Computed values

compound & system & theory & remark & result \\
\hline
a shorted capacitor of tetragonal (P4mm) PbTiO3 (001) between SrO-ended SrRuO3(001) electrodes & 17 cation planes thick, ending in TiO2, cubic perovskite SrRuO3 strained to fit the film, abrupt single-domain model, with Hf in place of all the outermost cations at its top interface, at the top electrode & RPBE on r2SCAN+rVV10 geometries & the same calculation in r2SCAN+rVV10 missed its lab check; sensitive to spin; a band edge is near the Fermi level in r2SCAN+rVV10, so carriers may spill into the film; carriers spilled into the film in r2SCAN+rVV10, so barriers and fields reflect a pinned band edge, not the interface; includes any change in the interface's bonding & n-type Schottky barrier for P away from the electrode relative to P toward it 0.83 eV \\
a-HfO2 with a surface OH coverage of 6.7 per nm² & tricarbonyl(trimethylenemethane)ruthenium adsorbed on a full inhibitor layer of 3-hexyne (bound by hexyne + H* → C6H11*; 2.5 per nm²), 1.19 nm² supercell, gas pressure 10 Pa & transition-state theory on HSE06-D3(BJ)//r2SCAN+rVV10 & not checked against measurements; one patch of a glass that a learned potential made; with estimated vibrations & log10 of the equilibrium site occupancy (fraction of sites) by the intact molecule at 250 °C, neglecting reactions -8.7 \\